DFT results

crystal & space group & functional & remark & result \\
\hline
orthorhombic CdSiPSb & I2$_1$2$_1$2$_1$, No. 24 & PBEsol & - & harmonic mean of the directional hole effective masses 0.151 m_0; VRH shear modulus G 29.00 GPa; E$_{VRH}$ 75.37 GPa; ν$_H$ 0.299; polycrystalline longitudinal sound velocity 4.561 km/s \\
scheelite LuNbO$_4$ & I4$_1$/a, No. 88 & r2SCAN & - & harmonic mean of the directional hole effective masses 2.052 m_0 \\
rhombohedral ZnY$_2$GeO$_6$ & R$\bar{3}$, No. 148 & BLYP & doubtful & harmonic mean of the directional hole effective masses 3.158 m_0 \\
TaNS & C2/m & r2SCAN+D3(BJ)-ATM & - & harmonic mean of the directional hole effective masses 1.100 m_0 \\